Relaxed structures from a DFT study of these cases:
- a Ga vacancy with added H near the interface of Al2O3 on GaN(0001)
- a Ga vacancy near the interface of Al2O3 on GaN(0001)

They can include metastable forms and reference structures, such as a clean host or a free molecule. Learned potentials proposed many of the starting structures, and made any amorphous part.

A periodic cell (Al52Ga74H5N75O79, charge +1, net moment 1 μB), relaxed in r2SCAN:
285
Lattice="11.4785 0 0 -0.4415 11.47 0 -0.3313 -0.3754 23.6772" pbc="T T T"
N 7.861 5.501 0.038
N 0.794 10.092 0.035
N 8.739 2.462 0.106
N 2.526 4.01 0.076
N 10.953 4.791 0.12
N 6.961 8.556 0.148
N 6.538 0.176 0.225
N 0.336 1.692 0.185
N 4.749 6.268 0.165
N 1.684 7.066 0.249
N 3.905 9.369 0.188
N 10.045 7.836 0.291
N 9.154 10.893 0.283
Ga 5.16 1.488 0.664
Ga 2.159 2.2 0.689
Ga 7.354 3.742 0.668
Ga 4.312 4.472 0.745
Ga 2.545 10.632 0.735
Ga 8.297 0.738 0.84
Ga 10.473 3.015 0.759
Ga 1.224 5.246 0.792
Ga 9.575 6.006 0.795
Ga 6.555 6.753 0.767
Ga 3.483 7.576 0.808
Ga 0.342 8.361 0.824
Ga 5.67 9.832 0.818
Ga 10.965 11.342 0.786
Ga 8.681 9.086 0.875
N 5.186 1.448 2.658
N 2.114 2.21 2.663
N 10.5 2.981 2.714
N 7.395 3.734 2.672
N 4.307 4.495 2.712
N 1.227 5.268 2.738
N 9.611 6.018 2.749
N 6.529 6.791 2.73
N 3.438 7.567 2.749
N 2.541 10.628 2.707
N 10.952 11.382 2.736
N 8.283 0.7 2.77
N 0.353 8.335 2.766
N 8.719 9.094 2.799
N 5.649 9.861 2.758
Ga 3.433 0.947 3.325
Ga 0.355 1.711 3.335
Ga 5.64 3.221 3.324
Ga 6.505 0.191 3.358
Ga 8.726 2.491 3.36
Ga 2.549 3.983 3.351
Ga 10.941 4.756 3.378
Ga 7.839 5.503 3.353
Ga 4.763 6.277 3.35
Ga 1.677 7.045 3.376
Ga 10.052 7.806 3.37
Ga 6.954 8.572 3.397
Ga 3.872 9.359 3.356
Ga 0.794 10.118 3.377
Ga 9.17 10.888 3.373
N 6.513 0.185 5.313
N 3.423 0.946 5.291
N 0.35 1.708 5.296
N 8.741 2.472 5.322
N 5.643 3.228 5.291
N 2.539 3.989 5.317
N 10.943 4.756 5.338
N 7.848 5.519 5.31
N 4.757 6.295 5.31
N 1.667 7.045 5.329
N 10.055 7.811 5.325
N 6.963 8.59 5.346
N 3.866 9.357 5.314
N 0.782 10.113 5.346
N 9.172 10.88 5.325
Ga 11.38 -0.072 5.92
Ga 8.284 0.685 5.948
Ga 5.186 1.454 5.939
Ga 7.407 3.74 5.943
Ga 4.315 4.503 5.918
Ga 6.529 6.796 5.943
Ga 3.432 7.569 5.944
Ga 0.341 8.325 5.933
Ga 2.553 10.638 5.926
Ga 2.104 2.208 5.961
Ga 10.508 2.97 5.966
Ga 1.225 5.265 5.979
Ga 9.608 6.027 5.956
Ga 8.741 9.093 5.96
Ga 5.634 9.872 5.95
N 11.232 0.08 7.848
N 8.28 0.672 7.908
N 5.168 1.452 7.892
N 2.1 2.207 7.932
N 10.515 2.964 7.935
N 7.414 3.738 7.896
N 4.315 4.514 7.867
N 9.6 6.019 7.914
N 6.54 6.813 7.891
N 3.428 7.576 7.902
N 0.292 8.105 7.867
N 8.757 9.088 7.92
N 5.622 9.882 7.905
N 2.591 10.656 7.884
N 1.218 5.261 7.96
H 1.662 10.381 8.209
Ga 8.734 2.453 8.537
Ga 5.636 3.236 8.499
Ga 2.582 3.984 8.546
Ga 4.774 6.297 8.489
Ga 6.966 8.612 8.513
Ga 6.499 0.203 8.555
Ga 3.426 0.96 8.6
Ga 0.368 1.718 8.648
Ga 10.904 4.761 8.583
Ga 7.833 5.522 8.557
Ga 1.714 7.04 8.61
Ga 10.019 7.785 8.617
Ga 3.873 9.347 8.553
Ga 9.152 10.861 8.589
N 5.629 3.253 10.423
N 4.78 6.322 10.412
N 6.992 8.663 10.445
N 6.48 0.247 10.501
N 3.394 0.919 10.547
N 8.737 2.449 10.475
N 2.603 3.969 10.507
N 7.811 5.527 10.518
N 3.849 9.373 10.487
N 9.204 10.881 10.523
N 0.347 1.647 10.627
N 10.875 4.745 10.556
N 1.699 7.021 10.577
N 10.062 7.743 10.555
N 0.799 9.99 10.919
Ga 1.226 5.2 11.019
Ga 10.463 2.937 11.149
Ga 7.387 3.715 11.051
Ga 4.381 4.556 11.073
Ga 6.512 6.864 11.074
Ga 3.494 7.583 11.107
Ga 8.771 9.104 11.113
Ga 5.642 9.918 11.061
Ga 8.265 0.675 11.18
Ga 5.149 1.526 11.174
Ga 2.131 2.213 11.227
Ga -0.114 -0.154 11.286
Ga 9.524 6.005 11.29
Ga 0.319 8.167 11.32
Ga 2.583 10.619 11.265
H 8.319 0.599 12.711
O 1.1 5.018 12.846
O 6.604 7.38 12.834
O 4.794 1.949 12.938
O 7.316 3.366 12.871
O 4.78 4.781 12.91
O 3.894 7.504 12.9
O 9.095 8.959 12.932
O 5.364 9.98 12.877
O 1.832 2.447 13.057
O 10.386 2.997 13.078
O 9.044 6.123 13.143
O -0.212 10.708 13.075
O 2.604 10.856 13.136
O 0.222 7.822 13.208
Al 5.603 3.314 13.748
Al 8.157 7.667 13.677
Al 0.495 3.582 13.804
Al 5.32 8.363 13.817
Al 8.718 2.902 13.892
Al 4.037 6.056 13.928
Al 4.216 10.868 13.949
Al 0.845 6.351 13.973
Al 10.582 9.182 14.106
Al 1.162 11.164 14.337
Al 2.835 2.417 14.548
O 8.64 1.326 14.746
O -0.291 5.208 14.835
O 2.442 6.185 14.768
Al 9.344 5.727 14.931
O 6.98 8.614 14.855
O 5.518 0.485 15.016
O 4.117 3.613 14.996
O 4.287 9.409 14.984
O 0.394 0.794 15.146
O 5.1 6.847 15.062
O 9.657 7.624 15.109
O 6.648 2.981 15.226
O 8.975 4.008 15.191
O 0.713 9.64 15.235
O 9.446 10.248 15.213
O 3.009 0.771 15.262
Al 10.128 0.507 15.376
O 1.351 3.152 15.368
Al 7.015 1.178 15.597
O 7.539 5.941 15.655
Al 7.964 9.64 15.949
Al 6.511 7.314 16.138
Al 7.46 4.221 16.296
Al 4.486 0.85 16.513
Al 2.428 6.5 16.514
Al 0.622 1.974 16.637
Al -0.152 5.063 16.643
O 7.252 11.096 16.556
Al 4.344 3.975 16.731
Al 4.08 9.161 16.674
O 10.323 1.444 16.843
O 2.592 8.226 16.839
O 0.744 6.512 16.871
Al 0.98 9.104 16.895
O 9.735 5.823 16.961
Al 9.625 7.608 17.036
O 7.974 8.271 17.087
O 6.144 1.444 17.211
O 3.814 2.383 17.288
O 5.923 4.535 17.37
O 3.226 5.221 17.421
O 5.332 8.05 17.355
O 10.768 8.909 17.435
O -0.009 3.554 17.516
O 3.976 10.758 17.462
O 8.501 3.822 17.778
Al 9.558 2.462 18.034
Al 7.144 0.371 18.082
O 1.504 1.388 18.109
O 1.556 9.858 18.476
Al 9.06 5.36 18.702
O 8.491 1.19 18.761
Al 3.309 2.331 18.981
O 9.698 7.224 19
Al 5.071 7.679 19.072
Al 10.27 9.313 19.118
Al 1.53 -0.016 19.206
Al 5.892 4.644 19.202
O 5.904 10.797 19.253
O -0.632 11.026 19.312
Al 0.309 3.47 19.392
O 2.134 3.679 19.354
Al 2.924 5.326 19.378
O 4.645 6.014 19.427
O 1.668 6.648 19.45
O 3.745 8.816 19.423
O 8.678 10.126 19.354
Al 4.09 10.658 19.364
O 10.561 2.2 19.508
O 10.707 4.963 19.453
O 3.394 0.61 19.6
Al 9.859 0.505 19.683
O 4.811 3.276 19.673
O 7.534 5.214 19.707
Al 1.941 8.451 19.653
Al -0.197 6.671 19.82
O 6.5 8.096 19.94
Al 7.111 9.69 19.868
O 0.111 8.508 20.08
O 1.579 -0.277 21.137
O 6.729 2.084 21.344
O 0.533 3.624 21.314
O 3.038 5.144 21.303
O 3.976 10.626 21.325
O 9.321 0.633 21.415
O 3.403 2.291 21.549
O 5.804 4.775 21.532
O 2.037 8.652 21.473
Al 5.24 2.943 21.554
O 8.959 3.861 21.579
Al 7.601 5.135 21.648
O 10.784 6.323 21.56
O 7.237 9.762 21.638
Al 3.163 0.462 21.673
O 8.021 6.923 21.728
O 4.827 7.646 21.742
O 10.024 9.267 21.741
Al 0.473 9.596 21.761
Al 8.345 2.136 21.893
Al 2.233 3.647 21.863
Al 10.605 4.522 21.913
Al 6.63 8.071 21.886
Al 4.476 5.9 21.978
Al 3.663 9.007 22.009
Al 9.628 7.53 22.141
Al 8.761 10.481 22.141
H -0.018 1.297 22.841
H 6.242 -0.228 22.881
H 1.349 6.717 22.905
N 3.092 0.515 23.649
N 5.26 2.87 23.648

A periodic cell (Al52Ga74H5N75O79, charge +2), relaxed in r2SCAN:
285
Lattice="11.4785 0 0 -0.4415 11.47 0 -0.3313 -0.3754 23.6772" pbc="T T T"
N 7.867 5.504 0.047
N 0.797 10.097 0.032
N 8.744 2.464 0.116
N 2.531 4.013 0.071
N 10.958 4.792 0.125
N 6.54 0.18 0.229
N 0.337 1.697 0.184
N 4.751 6.272 0.168
N 1.685 7.071 0.247
N 6.963 8.559 0.154
N 3.907 9.373 0.188
N 10.048 7.84 0.293
N 9.156 10.896 0.282
Ga 5.16 1.492 0.663
Ga 2.159 2.204 0.685
Ga 7.358 3.746 0.671
Ga 4.312 4.478 0.745
Ga 2.545 10.637 0.73
Ga 8.299 0.738 0.843
Ga 10.478 3.018 0.765
Ga 1.229 5.252 0.79
Ga 9.58 6.012 0.798
Ga 6.556 6.756 0.77
Ga 3.482 7.581 0.809
Ga 0.344 8.367 0.824
Ga 5.669 9.837 0.819
Ga 10.968 11.347 0.783
Ga 8.684 9.091 0.877
N 5.181 1.457 2.659
N 2.107 2.22 2.659
N 10.496 2.988 2.72
N 7.389 3.743 2.676
N 4.302 4.505 2.712
N 1.223 5.279 2.737
N 6.523 6.8 2.735
N 2.534 10.637 2.7
N 10.947 11.391 2.732
N 8.279 0.705 2.777
N 9.606 6.028 2.752
N 3.43 7.575 2.751
N 0.348 8.345 2.765
N 8.713 9.103 2.806
N 5.64 9.868 2.761
Ga 3.425 0.954 3.322
Ga 0.352 1.714 3.342
Ga 5.633 3.229 3.326
Ga 2.542 3.993 3.349
Ga 6.498 0.197 3.361
Ga 8.72 2.498 3.359
Ga 10.939 4.766 3.376
Ga 7.835 5.512 3.355
Ga 4.755 6.288 3.353
Ga 1.668 7.057 3.382
Ga 10.051 7.815 3.375
Ga 6.945 8.582 3.4
Ga 3.859 9.37 3.359
Ga 0.79 10.129 3.383
Ga 9.174 10.896 3.383
N 6.493 0.195 5.318
N 3.407 0.962 5.279
N 0.337 1.723 5.302
N 8.721 2.487 5.32
N 5.625 3.242 5.291
N 2.524 4.014 5.313
N 10.928 4.776 5.335
N 7.831 5.536 5.313
N 4.739 6.315 5.313
N 1.646 7.066 5.338
N 10.044 7.826 5.332
N 6.941 8.607 5.35
N 3.845 9.37 5.315
N 0.765 10.131 5.336
N 9.164 10.896 5.335
Ga 8.264 0.7 5.946
Ga 5.16 1.467 5.944
Ga 7.385 3.755 5.943
Ga 4.299 4.522 5.919
Ga 6.509 6.812 5.948
Ga 11.376 -0.055 5.987
Ga 2.096 2.23 5.951
Ga 10.489 2.989 5.955
Ga 1.208 5.286 5.982
Ga 9.592 6.045 5.958
Ga 3.409 7.589 5.956
Ga 0.325 8.347 5.953
Ga 8.722 9.107 5.957
Ga 5.602 9.888 5.966
Ga 2.523 10.661 5.969
N 11.284 0.032 7.893
N 8.244 0.689 7.902
N 5.148 1.479 7.895
N 2.091 2.241 7.918
N 10.483 3.003 7.915
N 7.39 3.757 7.895
N 4.297 4.539 7.866
N 9.585 6.052 7.914
N 6.517 6.829 7.896
N 3.396 7.595 7.914
N 0.306 8.294 7.921
N 8.729 9.097 7.913
N 5.587 9.892 7.923
N 2.616 10.692 7.864
N 1.195 5.3 7.963
H 0.533 9.253 8.202
Ga 8.714 2.468 8.523
Ga 5.608 3.257 8.502
Ga 2.558 4.015 8.534
Ga 4.745 6.322 8.492
Ga 6.948 8.623 8.519
Ga 9.159 10.88 8.528
Ga 6.461 0.217 8.559
Ga 3.375 0.936 8.589
Ga 0.341 1.72 8.556
Ga 10.887 4.785 8.574
Ga 7.823 5.541 8.552
Ga 1.665 7.08 8.604
Ga 10.025 7.808 8.603
Ga 3.788 9.38 8.569
N 5.597 3.263 10.428
N 4.751 6.347 10.414
N 6.43 0.265 10.513
N 8.71 2.461 10.462
N 2.583 4.007 10.493
N 10.855 4.773 10.548
N 7.792 5.537 10.514
N 6.973 8.679 10.45
N 3.782 9.399 10.52
N 9.15 10.887 10.485
N 3.344 0.921 10.556
N 0.326 1.718 10.553
N 1.658 7.074 10.595
N 10.05 7.764 10.555
Ga 11.302 -0.043 11.031
Ga 7.359 3.726 11.045
Ga 1.203 5.23 11.019
Ga 10.43 2.974 11.128
Ga 4.36 4.579 11.073
Ga 6.491 6.873 11.062
Ga 3.466 7.599 11.13
Ga 8.756 9.115 11.124
Ga 5.608 9.925 11.055
Ga 8.219 0.696 11.166
Ga 5.093 1.55 11.19
Ga 2.106 2.251 11.186
Ga 9.503 6.014 11.285
Ga 0.269 8.149 11.408
Ga 2.565 10.653 11.351
N 0.666 10.074 11.491
H 8.315 0.583 12.692
O 1.094 4.995 12.842
O 6.621 7.355 12.824
O 0.068 10.601 12.83
O 7.3 3.348 12.862
O 4.79 4.792 12.901
O 3.902 7.5 12.917
O 9.15 8.933 12.941
O 5.423 9.943 12.882
O 4.707 2.007 12.96
O 1.829 2.432 13.011
O 10.374 2.985 13.053
O 9.06 6.112 13.153
O 2.697 10.853 13.211
O 0.22 7.766 13.278
Al 8.166 7.644 13.663
Al 5.604 3.333 13.756
Al 0.499 3.535 13.784
Al 5.356 8.321 13.823
Al 8.709 2.888 13.879
Al 4.05 6.042 13.938
Al 0.861 6.29 14.009
Al 4.309 10.807 13.971
Al 10.588 9.022 14.22
Al 1.272 11.15 14.386
Al 2.898 2.402 14.462
O 8.632 1.303 14.718
O 2.463 6.15 14.777
O 7.018 8.579 14.848
O -0.283 5.161 14.851
Al 9.356 5.696 14.946
O 5.507 0.502 15.008
O 0.372 0.74 14.964
O 4.129 3.629 15.001
O 4.362 9.376 15.011
O 5.13 6.82 15.062
O 9.689 7.598 15.139
O 6.652 2.972 15.223
O 8.975 3.982 15.185
O 0.712 9.623 15.231
O 9.471 10.221 15.181
Al 10.132 0.49 15.323
O 2.985 0.796 15.308
O 1.383 3.104 15.319
Al 7.018 1.17 15.591
O 7.563 5.923 15.664
Al 7.988 9.618 15.942
Al 6.532 7.293 16.149
Al 7.47 4.2 16.302
Al 4.483 0.856 16.53
Al 2.449 6.496 16.516
O 7.261 11.074 16.527
Al 0.673 1.955 16.581
Al 4.348 3.973 16.737
Al -0.128 5.061 16.656
Al 4.11 9.148 16.698
O 10.378 1.45 16.762
O 0.751 6.538 16.83
O 2.615 8.221 16.82
Al 0.988 9.062 16.901
O 9.751 5.797 16.966
Al 9.63 7.58 17.083
O 7.987 8.259 17.089
O 6.162 1.425 17.207
O 3.843 2.388 17.323
O 5.935 4.529 17.372
O 3.228 5.216 17.431
O 5.352 8.024 17.365
O 10.769 8.899 17.435
O 0.044 3.542 17.5
O 3.989 10.752 17.463
O 8.526 3.79 17.774
O 1.503 1.315 18.027
Al 9.609 2.436 17.987
Al 7.169 0.347 18.064
O 1.563 9.83 18.471
O 8.541 1.159 18.703
Al 9.079 5.32 18.706
Al 3.396 2.341 19.032
O 9.708 7.199 18.998
Al 5.085 7.667 19.084
Al 10.286 9.314 19.124
Al 1.545 -0.027 19.174
Al 5.917 4.643 19.202
O 5.923 10.789 19.245
O -0.617 11.015 19.316
Al 0.336 3.455 19.382
O 2.165 3.65 19.364
O 10.736 4.949 19.439
Al 2.933 5.318 19.381
O 4.659 6 19.433
O 1.674 6.638 19.438
O 3.757 8.808 19.417
O 8.691 10.112 19.358
Al 4.107 10.652 19.367
O 10.591 2.183 19.478
O 3.405 0.606 19.591
Al 9.879 0.5 19.68
O 4.865 3.269 19.694
O 7.555 5.2 19.709
Al 1.95 8.44 19.658
Al -0.189 6.659 19.826
O 6.514 8.088 19.947
Al 7.124 9.682 19.872
O 0.117 8.493 20.083
O 1.594 -0.284 21.126
O 0.542 3.615 21.31
O 3.048 5.141 21.301
O 3.987 10.622 21.321
O 9.332 0.634 21.408
O 6.742 2.071 21.36
O 3.421 2.289 21.535
O 5.82 4.778 21.547
O 2.045 8.645 21.473
Al 5.265 2.945 21.575
O 8.971 3.855 21.583
O 10.785 6.312 21.559
O 7.244 9.762 21.642
Al 3.17 0.458 21.666
Al 7.615 5.135 21.654
O 8.028 6.922 21.734
O 4.834 7.646 21.743
O 10.032 9.266 21.742
Al 0.481 9.597 21.758
Al 8.359 2.133 21.902
Al 2.243 3.642 21.856
Al 10.617 4.513 21.917
Al 6.638 8.07 21.89
Al 4.484 5.899 21.979
Al 3.67 9.006 22.009
Al 9.636 7.529 22.142
Al 8.768 10.481 22.138
H -0.019 1.303 22.839
H 6.246 -0.224 22.884
H 1.352 6.725 22.904
N 3.095 0.52 23.644
N 5.264 2.874 23.654

A periodic cell (Al52Ga74H5N75O79, charge +2), relaxed in r2SCAN:
285
Lattice="11.4785 0 0 -0.4415 11.47 0 -0.3313 -0.3754 23.6772" pbc="T T T"
N 7.865 5.507 0.047
N 0.794 10.1 0.032
N 8.741 2.468 0.116
N 2.529 4.014 0.074
N 10.955 4.796 0.125
N 6.536 0.182 0.228
N 0.333 1.7 0.187
N 4.749 6.274 0.166
N 1.684 7.073 0.244
N 6.962 8.562 0.153
N 3.905 9.375 0.186
N 10.046 7.843 0.292
N 9.153 10.899 0.283
Ga 5.156 1.494 0.665
Ga 2.156 2.206 0.688
Ga 7.355 3.75 0.673
Ga 4.31 4.481 0.746
Ga 2.543 10.638 0.731
Ga 8.295 0.742 0.842
Ga 10.474 3.022 0.766
Ga 1.226 5.255 0.791
Ga 9.577 6.017 0.799
Ga 6.553 6.76 0.769
Ga 3.48 7.583 0.807
Ga 0.343 8.369 0.822
Ga 5.667 9.839 0.819
Ga 10.964 11.349 0.787
Ga 8.681 9.094 0.877
N 5.178 1.456 2.66
N 2.105 2.22 2.663
N 10.494 2.992 2.721
N 7.388 3.745 2.677
N 4.302 4.504 2.712
N 1.224 5.281 2.738
N 6.524 6.8 2.733
N 3.432 7.574 2.747
N 2.535 10.635 2.699
N 10.945 11.392 2.736
N 8.275 0.707 2.774
N 9.607 6.032 2.754
N 0.35 8.346 2.76
N 8.714 9.104 2.804
N 5.641 9.868 2.759
Ga 3.421 0.95 3.324
Ga 0.348 1.718 3.341
Ga 5.631 3.228 3.328
Ga 6.495 0.197 3.362
Ga 8.718 2.5 3.361
Ga 2.542 3.993 3.352
Ga 10.939 4.77 3.38
Ga 7.836 5.515 3.357
Ga 4.755 6.287 3.354
Ga 1.67 7.061 3.385
Ga 10.056 7.822 3.379
Ga 6.947 8.581 3.401
Ga 3.862 9.366 3.359
Ga 0.791 10.125 3.383
Ga 9.166 10.898 3.381
N 6.493 0.192 5.317
N 3.406 0.954 5.282
N 0.334 1.721 5.305
N 8.722 2.486 5.319
N 5.627 3.236 5.292
N 2.526 4.008 5.315
N 10.933 4.777 5.337
N 7.839 5.535 5.313
N 4.745 6.307 5.311
N 1.655 7.064 5.333
N 10.053 7.831 5.33
N 6.947 8.603 5.348
N 3.853 9.364 5.31
N 0.769 10.126 5.334
N 9.16 10.898 5.334
Ga 11.369 -0.058 5.931
Ga 8.259 0.701 5.945
Ga 5.161 1.462 5.946
Ga 7.387 3.756 5.945
Ga 4.302 4.519 5.92
Ga 6.513 6.809 5.948
Ga 2.096 2.225 5.953
Ga 10.487 2.994 5.955
Ga 1.213 5.29 5.987
Ga 9.599 6.051 5.964
Ga 3.416 7.583 5.955
Ga 0.337 8.346 5.998
Ga 8.727 9.103 5.958
Ga 5.607 9.881 5.964
Ga 2.531 10.643 5.963
N 11.321 -0.012 7.899
N 8.251 0.687 7.903
N 5.145 1.47 7.896
N 2.089 2.231 7.921
N 10.486 2.99 7.918
N 7.39 3.754 7.895
N 4.3 4.533 7.866
N 9.582 6.045 7.916
N 6.519 6.825 7.896
N 3.407 7.587 7.913
N 0.305 8.222 7.901
N 8.737 9.096 7.914
N 5.602 9.886 7.921
N 2.64 10.68 7.858
N 1.205 5.285 7.964
H 0.104 10.765 8.174
Ga 8.709 2.47 8.525
Ga 5.61 3.251 8.501
Ga 2.567 4.009 8.537
Ga 4.748 6.317 8.491
Ga 6.956 8.615 8.518
Ga 9.125 10.879 8.532
Ga 6.467 0.216 8.555
Ga 3.381 0.931 8.595
Ga 0.338 1.747 8.566
Ga 10.888 4.785 8.568
Ga 7.823 5.54 8.552
Ga 1.658 7.107 8.601
Ga 10.063 7.82 8.599
Ga 3.801 9.37 8.564
N 5.6 3.258 10.428
N 4.755 6.342 10.415
N 6.435 0.262 10.512
N 8.711 2.459 10.464
N 2.586 4 10.496
N 10.858 4.77 10.546
N 7.794 5.534 10.516
N 6.978 8.675 10.45
N 3.789 9.395 10.518
N 9.156 10.887 10.485
N 3.346 0.916 10.558
N 0.326 1.712 10.557
N 1.664 7.068 10.599
N 10.052 7.761 10.558
Ga 7.36 3.725 11.045
Ga 1.207 5.228 11.014
Ga 11.292 -0.037 11.076
Ga 10.429 2.977 11.128
Ga 4.364 4.575 11.073
Ga 6.494 6.87 11.061
Ga 3.469 7.594 11.128
Ga 8.761 9.108 11.121
Ga 5.613 9.921 11.052
Ga 8.219 0.696 11.169
Ga 5.097 1.545 11.19
Ga 2.111 2.246 11.191
Ga 9.506 6.014 11.28
Ga 0.274 8.147 11.398
Ga 2.57 10.644 11.351
N 0.673 10.072 11.481
H 8.326 0.578 12.694
O 1.094 4.991 12.84
O 6.62 7.354 12.824
O 0.07 10.609 12.821
O 7.301 3.345 12.862
O 4.791 4.789 12.902
O 3.904 7.499 12.916
O 9.149 8.935 12.943
O 5.425 9.943 12.88
O 4.709 2.002 12.959
O 1.827 2.427 13.015
O 10.375 2.981 13.053
O 9.06 6.112 13.152
O 2.698 10.852 13.212
O 0.22 7.768 13.276
Al 8.165 7.643 13.66
Al 5.604 3.33 13.754
Al 0.498 3.535 13.784
Al 5.355 8.32 13.821
Al 8.71 2.887 13.88
Al 4.05 6.042 13.936
Al 0.861 6.289 14.003
Al 4.311 10.806 13.969
Al 10.585 9.015 14.222
Al 1.274 11.151 14.387
Al 2.895 2.402 14.467
O 8.633 1.302 14.721
O -0.283 5.162 14.849
O 2.462 6.15 14.775
O 7.018 8.577 14.848
Al 9.355 5.696 14.944
O 5.507 0.502 15.008
O 0.371 0.739 14.963
O 4.127 3.628 15
O 4.363 9.377 15.01
O 5.129 6.818 15.064
O 9.689 7.596 15.14
O 6.651 2.971 15.224
O 8.975 3.981 15.185
O 0.711 9.624 15.229
O 9.471 10.219 15.183
Al 10.132 0.488 15.325
O 2.982 0.796 15.311
O 1.38 3.105 15.321
Al 7.017 1.17 15.592
O 7.563 5.922 15.664
Al 7.986 9.617 15.942
Al 6.531 7.291 16.149
Al 7.47 4.199 16.302
Al 4.484 0.855 16.529
Al 2.448 6.496 16.514
O 7.26 11.073 16.527
Al 0.672 1.956 16.584
Al 4.349 3.974 16.735
Al -0.13 5.06 16.654
Al 4.109 9.148 16.697
O 10.38 1.446 16.766
O 0.752 6.534 16.834
O 2.613 8.222 16.818
Al 0.987 9.065 16.9
O 9.75 5.796 16.967
Al 9.629 7.579 17.083
O 7.986 8.258 17.09
O 6.161 1.425 17.207
O 3.842 2.388 17.318
O 5.934 4.529 17.372
O 3.228 5.216 17.431
O 5.35 8.025 17.365
O 10.769 8.898 17.434
O 0.038 3.542 17.501
O 3.988 10.752 17.462
O 8.524 3.79 17.774
O 1.506 1.322 18.032
Al 9.61 2.437 17.987
Al 7.169 0.347 18.065
O 1.562 9.832 18.47
O 8.54 1.161 18.703
Al 9.076 5.32 18.705
Al 3.384 2.34 19.023
O 9.706 7.2 18.998
Al 5.083 7.668 19.083
Al 10.285 9.316 19.121
Al 1.544 -0.026 19.176
Al 5.913 4.643 19.201
O 5.921 10.79 19.246
O -0.618 11.018 19.313
Al 0.332 3.458 19.384
O 2.16 3.653 19.363
O 10.732 4.95 19.442
Al 2.931 5.319 19.38
O 4.656 6.002 19.434
O 1.673 6.639 19.44
O 3.755 8.81 19.417
O 8.69 10.114 19.358
Al 4.106 10.654 19.366
O 10.59 2.184 19.48
O 3.404 0.608 19.592
Al 9.877 0.502 19.68
O 4.856 3.271 19.692
O 7.552 5.2 19.708
Al 1.948 8.442 19.657
Al -0.191 6.661 19.825
O 6.512 8.089 19.947
Al 7.122 9.683 19.871
O 0.114 8.496 20.083
O 1.591 -0.281 21.126
O 0.539 3.618 21.312
O 3.045 5.142 21.301
O 3.985 10.625 21.321
O 9.328 0.637 21.409
O 6.737 2.074 21.36
O 3.418 2.291 21.54
O 5.817 4.779 21.547
O 2.042 8.648 21.473
Al 5.258 2.947 21.57
O 8.968 3.858 21.583
O 10.782 6.315 21.559
O 7.242 9.764 21.641
Al 3.168 0.46 21.666
Al 7.611 5.137 21.652
O 8.025 6.924 21.733
O 4.832 7.648 21.742
O 10.029 9.269 21.742
Al 0.478 9.6 21.758
Al 8.355 2.136 21.901
Al 2.239 3.644 21.858
Al 10.613 4.518 21.917
Al 6.635 8.073 21.889
Al 4.482 5.901 21.977
Al 3.668 9.008 22.008
Al 9.633 7.532 22.14
Al 8.765 10.485 22.138
H -0.023 1.306 22.842
H 6.239 -0.219 22.883
H 1.35 6.725 22.901
N 3.092 0.522 23.645
N 5.262 2.875 23.655
